{"compound": "Ti10Sn7", "space_group": "P-31m", "method": "TM", "N(E) within ~0.4 eV of EF [states/eV per atom]": 0.877}
{"compound": "SnS (tin monosulfide)", "space_group": "Amm2", "method": "DFT (r2SCAN)", "N(E) within ~0.4 eV of EF [states/eV per atom]": 0.049}
{"compound": "L12 Ni3Ge", "space_group": "Pm-3m", "method": "DFT (r2SCAN)", "N(E) within ~0.4 eV of EF [states/eV per atom]": 0.656}
{"compound": "Ba2LaAu", "space_group": "P4mm", "method": "hybrid DFT (HSE06)", "N(E) within ~0.4 eV of EF [states/eV per atom]": 1.040}
{"compound": "Ba4ScNb3O12", "space_group": "Im-3m", "system": "V_{Nb}^{0}, 40-atom cell", "method": "hybrid DFT (HSE06)", "N(E) within ~0.4 eV of EF [states/eV per atom]": 0.101}
{"compound": "Ta2TiSi3C6", "space_group": "P3m1", "method": "r²SCAN+D3(BJ)-ATM", "N(E) within ~0.4 eV of EF [states/eV per atom]": 0.289}
{"compound": "Cu7Al", "space_group": "Fm-3m", "system": "Ga_{Al}, 1 in 4", "method": "DFT-LDA", "N(E) within ~0.4 eV of EF [states/eV per atom]": 0.286}
{"compound": "Hf2Ti3N4", "space_group": "P-3m1", "method": "hybrid DFT (HSE06)", "N(E) within ~0.4 eV of EF [states/eV per atom]": 0.328}
{"compound": "SrCa2YPt", "space_group": "P4/mmm", "system": "V_{Y}^{0}, 30-atom cell", "method": "hybrid DFT (HSE06)", "N(E) within ~0.4 eV of EF [states/eV per atom]": 0.681}
{"compound": "Zr5Ga2C3", "space_group": "C2/m", "system": "Al_{Ga}, 1 in 6", "method": "r²SCAN+D3(BJ)-ATM", "N(E) within ~0.4 eV of EF [states/eV per atom]": 0.297}
{"compound": "IrCo7", "space_group": "Fm-3m", "method": "DFT (PBEsol)", "N(E) within ~0.4 eV of EF [states/eV per atom]": 1.316, "spin polarisation in the vicinity of the Fermi level [%]": -36.91, "max. atomic spin moment ms [μB]": 1.889}
{"compound": "Zr2PtPdAl2", "space_group": "P-6m2", "system": "Au substituting for Pd, 1 in 6", "method": "DFT (r2SCAN)", "N(E) within ~0.4 eV of EF [states/eV per atom]": 0.597}
{"compound": "Ti2MoAlC2", "space_group": "P6_3mc", "system": "Al_{Ti}^{0} (3-fold site), 48-atom cell", "method": "rev-vdW-DF2", "N(E) within ~0.4 eV of EF [states/eV per atom]": 0.349}
{"compound": "Ti2FePt2CuAl2", "space_group": "P-4m2", "system": "Ag substituting for Cu, 1 in 4", "method": "BEEF-vdW", "N(E) within ~0.4 eV of EF [states/eV per atom]": 0.538, "spin polarisation in the vicinity of the Fermi level [%]": 17.10, "net magnetic moment of the simulation cell (spin only) [μB]": 6.245, "max. atomic spin moment ms [μB]": 1.680}
{"compound": "FeGa5", "space_group": "I4/mcm", "system": "In substituting for Ga (2-fold site), 1 in 20", "method": "DFT (PBEsol)", "N(E) within ~0.4 eV of EF [states/eV per atom]": 0.618}
{"compound": "W3Ge", "space_group": "Pm-3n", "system": "W_{Ge}^{0}, 32-atom cell", "method": "DFT (r2SCAN)", "N(E) within ~0.4 eV of EF [states/eV per atom]": 0.500}